compound & symmetry & system & functional & minimum N–As interatomic distance in charge state +1 [Å] & minimum N–As interatomic distance in charge state 0 [Å] & minimum N–As interatomic distance in charge state -1 [Å] \\
\hline
zinc-blende GaAs & F$\bar{4}$3m & N at an interstitial site (N$_{i}$) & HSE06 hybrid DFT & 1.75 & 1.78 & 1.83 \\